LuPt$_{2}$Al$_{3}$ (P6/mmm) / DFT-LDA / density of states within about 0.2 eV of the Fermi energy: 0.391 states/eV per atom
δ-Al$_{3}$Ni$_{2}$ (P-3m1), uniaxially strained by -1% along [11-20] / mBEEF / density of states within about 0.2 eV of the Fermi energy: 0.250 states/eV per atom / E$_{strained}$ − E$_{unstrained}$: 0.956 meV atom⁻¹ / stress along the uniaxial loading direction (positive for tension): -2.225 GPa